Simulation summary

Crystal; Symmetry; System; Method; Remark; Result
MgZn3Ga2; Immm; Sn substituting for Mg, 1 in 6; BEEF-vdW; doubtful: it includes the strain energy of another functional's geometry; substitutional energy 0.83 eV
trigonal Cd2HgS3; P3m1, no. 156; neutral mercury antisite on the cadmium site (site 2 of 2), 24-atom cell, from the pure elements; r²SCAN; -; E_f 1.21 eV